DFT results

Calculations on AgPSe2 (P212121) with r²SCAN+rVV10 yield an electric field gradient Vzz at Ag of 14.0 ×10²¹ V/m², a ηQ(Ag) of 0.61, an electric field gradient Vzz at P of -9.52 ×10²¹ V/m² and a ηQ(P) of 0.29.
With r²SCAN+U+rVV10, we obtain for Tl2SrVCl6 (R-3) an electric field gradient Vzz at Tl of 4.43 ×10²¹ V/m², a ηQ(Tl) of 0.00, an electric field gradient Vzz at Sr of 3.23 ×10²¹ V/m², a ηQ(Sr) of 0.00, an absolute value of the nuclear quadrupole coupling constant of strontium of 23.9 MHz and a maximum strontium nuclear quadrupole resonance (NQR) frequency of 3.98 MHz.